Q: What does r2SCAN give for Nb migration by the vacancy mechanism in TiAl3 (I4/mmm) (starting from Nb on Al's site and a vacancy of Al, whose lowest pair has Nb moved to Ti's site)?
A: The Bader charge on Nb in the most stable configuration is -0.34 e, the magnetic moment of Nb in the lowest-energy state is 0.06 μB, the defect relaxation volume in the ground state is 1.2 Å³, the shortest Nb-Al distance in the lowest-energy state is 2.66 Å and the shortest Nb-Ti distance in the lowest-energy state is 2.76 Å.

Task: estimate the r2SCAN result for an added Nb atom in Ti2CN (I41/amd) (an ordered alloy, having taken the site of one Ti, which it pushed off).
Answer: Bader charge on Nb 1.89 e, Nb magnetic moment 0 μB, trace of the relaxation volume tensor 25.0 Å³, shortest Nb-C interatomic distance 2.13 Å and shortest Nb-N interatomic distance 2.16 Å

Q: What does r2SCAN give for Nb diffusing interstitially in ZrB2 (zirconium diboride) (P6/mmm)?
A: The Bader atomic charge of niobium in the transition-state configuration is 0.29 e, the magnetic moment of Nb at the transition state is 0 μB, the transition-state relaxation volume is 29.7 Å³, the nearest niobium-boron distance at the transition state is 1.93 Å and the nearest niobium-zirconium distance at the transition state is 2.11 Å.

Q: What does r2SCAN give for Nb migration by the interstitial mechanism in TiN (Fm-3m)?
A: The Bader charge on Nb in the most stable configuration is 1.79 e, the magnetic moment of Nb in the lowest-energy state is 0 μB, the defect relaxation volume in the ground state is 23.8 Å³ and the shortest Nb-N distance in the lowest-energy state is 2.17 Å.

Q: What does r2SCAN give for amorphous Ir45Ta55 with one added Nb atom (largest interstitial voids as initial sites, relaxed, arithmetic mean over sites) (remark: a learned potential made the glass)?
A: The Bader charge of Nb at the transition state of the easiest hop is 0.74 e, the Bader volume of Nb at the transition state of the easiest hop is 14.9 Å³, the atomic magnetic moment of Nb at the saddle of the minimum-barrier hop is 0 μB and the NN distance of Nb (saddle point, lowest-barrier hop) is 2.54 Å.

Task: estimate the r2SCAN result for vacancy-mediated Nb diffusion in Sc-Al compound ScAl (Pm-3m) (replacing aluminum, with an aluminum-site vacancy as its partner).
Answer: Bader charge on Nb in the most stable configuration -0.98 e, magnetic moment of Nb in the lowest-energy state 0 μB, defect relaxation volume in the ground state 3.3 Å³, shortest Nb-Sc distance in the lowest-energy state 2.92 Å and shortest Nb-Al distance in the lowest-energy state 3.24 Å

Task: estimate the r2SCAN result for Nb migration by the interstitial mechanism in VN (P-6m2).
Answer: Bader atomic charge of niobium in the transition-state configuration 1.44 e, magnetic moment of Nb at the transition state 0 μB, transition-state relaxation volume 25.5 Å³, nearest niobium-nitrogen distance at the transition state 1.91 Å and nearest niobium-vanadium distance at the transition state 2.17 Å

Task: estimate the r2SCAN+rVV10 result for one Nb atom on free-standing pristine monolayer 1T-PtS2 (where it lands).
Answer: Bader charge on the Nb atom 1.85 e, Nb magnetic moment (Hirshfeld) 0.49 μB, total spin magnetic moment 1 μB, nearest-neighbour Nb–S distance 2.34 Å and nearest-neighbour Nb–Pt distance 2.34 Å